First-principles data

Formula & Space group & Case & Functional & Remark & Result \\
\hline
elemental silicon (Si) & - & substitutional Zn dopant adjacent to a Fe interstitial defect & HSE06 & at or just beyond a band edge in HSE06 & (0/+) charge transition level above the VBM 0.00 eV; (0/+) charge transition level below the CBM 1.14 eV \\
strontium titanium trioxide (SrTiO$_{3}$) & Imma, orthorhombic & O vacancy, at (x, y, z) = (0.25, 0.51, 0.25), Wyckoff 8g & DD-RSH-CAM & further charges may be stable; By its imaginary polar vibration the perfect crystal would distort at 0 K, and these numbers are for the undistorted form & (+/2+) charge transition level above the VBM 4.31 eV; (+/2+) charge transition level below the CBM 0.00 eV; (0/+) charge transition level above the VBM 4.31 eV; (0/+) charge transition level below the CBM 0.00 eV \\
Cs$_{3}$B$_{6}$H$_{12}$Se$_{4}$Br & P6$_{3}$mc, hexagonal & B-on-Se antisite & HSE06 & - & (0/+) charge transition level above the VBM 2.62 eV; (0/+) charge transition level below the CBM 3.00 eV; (-/0) charge transition level above the VBM 2.97 eV; (-/0) charge transition level below the CBM 2.65 eV \\
ZnGaAsS & R3m & As on S's site & HSE06 & - & (-/0) charge transition level above the VBM 0.04 eV; (-/0) charge transition level below the CBM 1.87 eV \\
rock-salt SrSe & Fm-3m & Nd on Sr's site & HSE06 & further charges may be stable; 4f levels left out & (0/+) charge transition level above the VBM 3.00 eV; (0/+) charge transition level below the CBM 0.07 eV \\
BaSbO$_{2}$Cl & Cmcm, orthorhombic & O vacancy & HSE06 & - & (0/2+) charge transition level above the VBM 1.63 eV; (0/2+) charge transition level below the CBM 2.35 eV; (-/0) charge transition level above the VBM 3.40 eV; (-/0) charge transition level below the CBM 0.58 eV; (2-/-) charge transition level above the VBM 3.81 eV; (2-/-) charge transition level below the CBM 0.17 eV \\
4H-SiC & P63mc & Cl on C's site next to Sc on Si's site & r²SCAN & - & (+/2+) charge transition level above the VBM 1.75 eV; (0/+) charge transition level above the VBM 2.24 eV; (-/0) charge transition level above the VBM 2.46 eV; (2-/-) charge transition level above the VBM 2.62 eV \\
V$_{2}$ZrCaO$_{8}$ & I$\bar{4}$m2, tetragonal & vanadium vacancy, Wyckoff 2b, (x, y, z) = (0, 0, 0.5) & DD-RSH-CAM & - & (+/3+) charge transition level above the VBM 2.09 eV; (+/3+) charge transition level below the CBM 3.26 eV; (2-/+) charge transition level above the VBM 3.47 eV; (2-/+) charge transition level below the CBM 1.88 eV \\